- a-Al$_2$O$_3$ surface, OH coverage 7.2 nm⁻², etch step *Al + *OH + HCl(g) + H2O(g) → *Al-Cl + H2O(g) + H2O(g) (HCl turning OH into H2O, with H2O as the proton's relay), cell area 1.11 nm²: ωB97M-V//r²SCAN+rVV10 (remark: not checked against measurements; a barrierless path may exist; a higher saddle may lie on the way; one patch of a glass that a learned potential made; other bonds change too; the saddle covers only a later part of the step; the saddle may be that of another motion; the surface is metastable, as it has a lower form) E$_a$ (relative to an intermediate) 0.09 eV, transition state energy with respect to the separated reactants -1.16 eV, overall energy barrier, desorption included (largest energy rise from any state to any later state) 1.16 eV
- chlorine-terminated Si(001)-2×1 surface, in-plane strain +3.0% (positive = tensile), reaction SiCl2(g) + Cl* → SiCl3* (insertion in a surface bond) at a surface Si atom, surface supercell of 2.51 nm²: ωB97M-V//r²SCAN+rVV10 with a CCSD(T) cluster correction (remark: not checked against measurements) activation barrier relative to the adsorbed state 0.48 eV, E$_{TS}$ relative to separated reactants 0.20 eV, E$_a$,rev 2.00 eV, E$_a$,overall (largest energy increase from any state to a later one) 0.48 eV
- methyl-functionalized amorphous SiO$_2$ (model of SiOCH) with 2.8 Si-CH$_3$/nm² and 1.4 OH/nm², reaction O-H* + Mo(PhEt)2 → O-Mo(PhEt)(PhEt·H)* (Mo(PhEt)2 = bis(ethylbenzene)molybdenum), supercell area of 1.45 nm²: ωB97M-V//r²SCAN+rVV10 (remark: r2SCAN+rVV10 missed its lab check on barriers; a lower path may exist; one patch of a glass that a learned potential made; the saddle may be that of another motion; the slab may have a lower form) activation energy from the adsorbed state 1.72 eV, E$_{TS}$ relative to the separated reactants 0.73 eV
- β-Si$_3$N$_4$(0001) slab carrying 6.0 OH and 6.0 NH surface groups per nm², reaction EtOH → OEt* + H* (by O-H scission, opening one of the surface's Si-N bonds; EtOH = ethanol), supercell area of 1.50 nm²: ωB97M-V//r²SCAN+rVV10 (remark: r2SCAN+rVV10 missed its lab check on barriers; the slab has a lower form) activation energy from the adsorbed state 2.41 eV, E$_{TS}$ relative to the separated reactants 1.65 eV
- clean Si(001)-2×1, with its top layer of Ge, reaction PH3(g) → PH2* + H* (dissociative adsorption) at the two atoms of one dimer (bare Ge and bare Ge), 2.36 nm² cell: RPBE//r²SCAN+rVV10 (remark: r2SCAN+rVV10 missed its lab check on barriers) activation barrier relative to the adsorbed state 0.89 eV, E$_{TS}$ relative to separated reactants 0.45 eV, E$_a$,rev 1.34 eV
- W(110) (clean surface), reaction RuCpEt(CO)2 → Ru(C5H5)Et(CO)* + CO* (RuCpEt(CO)2 = dicarbonyl(cyclopentadienyl)(ethyl)ruthenium), supercell area of 1.13 nm²: RPBE//r²SCAN+rVV10 (remark: r2SCAN+rVV10 missed its lab check on barriers; a higher saddle may lie on the way; an unconfirmed saddle) activation energy from the adsorbed state 0.06 eV, E$_{TS}$ relative to the separated reactants -1.28 eV
- AlN(0001) with 75% of the surface Al atoms terminated by OH and 25% by H$_2$O, etch step *Al + *OH + HF(g) → *Al-F + H2O(g) (HF turning OH into H2O), cell area 1.00 nm²: rev-vdW-DF2//r²SCAN+rVV10 (remark: not checked against measurements; other bonds change too; the polar slab has an unscreened field; the surface is metastable, as it has a lower form) activation barrier relative to the adsorbed state 0.59 eV
- Ru(0001) (clean surface), reaction WF6 → WF5* + F*, supercell area of 1.01 nm²: r²SCAN+rVV10 (remark: this method missed its lab check on barriers; a higher saddle may lie on the way) activation energy from the adsorbed state 0.03 eV, E$_{TS}$ relative to the separated reactants -1.26 eV